{"formula": "amorphous 1:3:2 indium-gallium-zinc oxide", "case": "O atom (bonded to 1 In, 2 Ga and 1 Zn; 3.80 Å from the defect) at interstitial H (charge +1; as a hydroxyl; nearest metals Ga at 2.4 Å, Ga at 2.5 Å, Ga at 2.5 Å, Zn at 2.6 Å and In at 3.1 Å)", "xc": "LAK on r2SCAN geometries", "remark": "such values missed their lab check; a learned potential made the glass", "¹⁷O C_Q [MHz]": -2.29}
{"formula": "a-InGaO (In:Ga = 1:1)", "case": "O atom (bonded to 1 In and 2 Ga at 1.86 to 2.08 Å), defect-free, melt-quenched sample 8", "xc": "LAK on r2SCAN geometries", "remark": "such values missed their lab check; a learned potential made the glass", "¹⁷O C_Q [MHz]": 4.29}